Calculated properties

With v2-sregTM, we obtain for the V(Hf)^{0} defect (6-fold site) in Hf3AlC2 MAX phase (P6_3/mmc, hexagonal) (36 atoms per supercell) a N(E) within ~0.4 eV of E_F of 0.279 states/eV per atom.
With DFT-LDA, we obtain for Pt substituting for Lu in fergusonite LuNbO4 (C2/c) (1 in 4) (remark: doubtful: it includes the strain energy of another functional's geometry) a substitution energy E_sub of 10.94 eV.
Calculations on the Rh(Mg)^{0} defect (13-fold site) in Mg6RhAg (I4/mmm, tetragonal) (72 atoms per supercell) with r2SCAN meta-GGA yield an average outward displacement of the defect's nearest neighbors of -0.093 Å and a greatest distance moved by any host atom of 0.192 Å.
With HSE06 hybrid DFT, we obtain for MgGa3 (I4/mmm) a N(E) within ~0.4 eV of E_F of 0.316 states/eV per atom.
With r2SCAN meta-GGA, we obtain for antiperovskite Sr3SnO (Pm-3m, cubic) a longitudinal wave velocity of the polycrystalline aggregate of 4.559 km/s, a polycrystalline shear wave velocity of 2.836 km/s and a θ_D from the mean sound velocity of 308.8 K.
With r2SCAN meta-GGA, we obtain for the (110) surface of CaPdBi (F-43m) (11.8 Å film) a surface energy per unit area of 0.73 J/m^2.
With r2SCAN meta-GGA, we obtain for the (0001) face of EuHg3 (P6_3/mmc, hexagonal) (film 7.6 angstroms in thickness) (remark: not the ground state) a work function Φ of 3.57 eV.
Calculations on the B(Sn) defect in NaCl-type tin(II) selenide (1 out of 16) with DFT (PBEsol) yield a calculated E_LUMO − E_HOMO of 0.000 eV.